* Mo3N4 (space group P-31m): r²SCAN ρ_calc 7.68 g/cc, cohesive energy per atom 5.65 eV/atom, Fermi-level density of states 0.11 per eV per atom
* Co(H2PO2)Cl·H2O (space group Pbca): r2SCAN+U+rVV10 ρ_calc 2.64 g/cc, energy relative to competing phases 15 meV per atom
* Al3FeRb2 (space group Pmma): r²SCAN cell volume per atom 35.1 Å³ per atom
* Al6Ge (space group R-3): r²SCAN net spin moment 0.00 μB/atom